Simulation summary

Q: What does r²SCAN+D3(BJ)-ATM give for CaCu2SiS4 (space group I-42m)?
A: The ΔEf is -1.07 eV/atom.

Q: What does r2SCAN give for Al5NP4 (space group Imm2)?
A: The ΔEf is -0.78 eV/atom.

Task: estimate the PET-MAD-S 1.6 (machine-learned potential) result for Ca4Zn3CdSi4 (space group Imm2).
Answer: ΔEf -0.49 eV/atom

Q: What does WC give for NbW3Mo2C3 (space group P3m1) (remark: doubtful: it includes the strain energy of another functional's geometry)?
A: The ΔEf is -0.17 eV/atom.

Q: What does LDA give for Ca6SnS8 (space group Fm-3m) (remark: doubtful: it includes the strain energy of another functional's geometry)?
A: The ΔEf is -1.95 eV/atom.

Q: What does LDA give for Sn7Ge6Pb3 (space group Pm)?
A: The ΔEf is 0.10 eV/atom.

Q: What does PBEsol give for Al6As5N (space group P31m)?
A: The ΔEf is -0.52 eV/atom.

Task: estimate the r2SCAN result for Ba2Pt2Zn (space group Immm).
Answer: ΔEf -0.74 eV/atom

Task: estimate the r2SCAN result for Au2PSe4 (space group I-42m).
Answer: ΔEf 0.02 eV/atom

Task: estimate the MS2 result for PtAu (space group R-3m).
Answer: ΔEf 0.03 eV/atom

Q: What does r²SCAN-L give for ScIrRhSi2 (space group I-4m2)?
A: The ΔEf is -0.95 eV/atom.

Task: estimate the HSE06 result for Nb3Te (space group Pm-3n).
Answer: ΔEf -0.32 eV/atom

Q: What does vdW-DF3-opt2 give for Ta2Nb4Mo3W3 (space group I4/mmm)?
A: The ΔEf is -0.11 eV/atom.

Task: estimate the PBEsol result for β-Ti3Au (space group Pm-3n).
Answer: ΔEf -0.42 eV/atom

Q: What does PET-OMAD-S (machine-learned potential) give for Al5N2AsSb2 (space group R3m)?
A: The ΔEf is -0.30 eV/atom.

Task: estimate the HSE06 result for KNaO (space group Cmce).
Answer: ΔEf -1.00 eV/atom

Task: estimate the optB88-vdW result for IrCu2 (space group P-3m1).
Answer: ΔEf 0.06 eV/atom

Q: What does optB88-vdW give for ordered PbSi0.25Ge0.75 (space group R3m)?
A: The ΔEf is 0.32 eV/atom.

Task: estimate the r2SCAN result for Ag2CdS4 (space group I41/a).
Answer: ΔEf -0.11 eV/atom

Q: What does r2SCAN give for chalcopyrite CuAlS2?
A: The ΔEf is -0.99 eV/atom.

Q: What does PBEsol give for Sr2ZnBiAs (space group Cmc21)?
A: The ΔEf is -0.83 eV/atom.

Task: estimate the LDA result for LiTiTe2 (space group P-3m1).
Answer: ΔEf -0.86 eV/atom

Task: estimate the PBEsol result for Ti5VC3N3 (space group P3m1).
Answer: ΔEf -1.36 eV/atom

Q: What does r2SCAN give for HfMoNi6 (space group P-6m2)?
A: The ΔEf is -0.24 eV/atom.